Computed values

Ca2PdNiZn (Imm2) | r²SCAN | average DOS within approximately ±0.2 eV of the Fermi level: 0.451 states/eV per atom
Zr-Sc-Rh compound ZrScRh₁₀ (C2/m, no. 12), uniaxial strain ∥ [100]: -0.75% | PET-OMAD-S (machine-learned potential) (remark: without LO-TO splitting) | top zone-centre optical mode: 259 1/cm
Li-Zr-Pd-Ga compound LiZrPdGa (F4̄3m, no. 216) | LDA | enthalpy of formation: -0.70 eV atom⁻¹
Hg₆SeSTe₄ (C2, no. 5) | HSE06 | enthalpy of formation: -0.22 eV atom⁻¹
Rb₂KPdCl₂F₄ (I4/m, no. 87) | PET-MAD-S 1.6 (machine-learned potential) (remark: doubtful: the cell and its end members may not have kept one structure) | ΔH_mix relative to Rb₂KPdF₆ (I4/m) and Rb₂KPdCl₆ (I4/m): 37.89 meV atom⁻¹
Sb3AlN3P (P3m1) | HSE06 | average DOS within approximately ±0.2 eV of the Fermi level: 0.099 states/eV per atom
Cs₃RbN₆I₂ (P4, no. 75) | r²SCAN | lowest Γ-point phonon frequency excluding acoustic modes (imaginary reported as negative): 42.37 1/cm | average ε∞: 2.798 | directionally averaged long-wavelength refractive index: 1.673 | birefringence (ne − no): -0.106
Al₇P₂As₃Sb₂ (R3m, no. 160) | r²SCAN (remark: without LO-TO splitting) | top zone-centre optical mode: 447 1/cm
RuB (P63/mmc) | SOGGA (remark: without LO-TO splitting) | top zone-centre optical mode: 573 1/cm
Al₂In₂PAsSb₂ (Cm, no. 8), uniaxial strain ∥ [100]: -1% | HSE06 | lowest Γ-point phonon frequency excluding acoustic modes (imaginary reported as negative): 40.48 1/cm
tungsten silicide (W₃Si₄) (I4/mmm, no. 139) | PET-OMat-S (machine-learned potential) | enthalpy of formation: -0.30 eV atom⁻¹
Ti-Ta-Ru compound Ti₂Ta₂Ru (I4/mmm, no. 139) | PBEsol | average DOS within approximately ±0.2 eV of the Fermi level: 1.171 states/eV per atom | Hill-averaged shear modulus GH: 54.87 GPa | E_VRH: 150.1 GPa | elastic stiffness constant C11: 251.5 GPa | elastic stiffness constant C12: 175.1 GPa | elastic stiffness constant C13: 155.8 GPa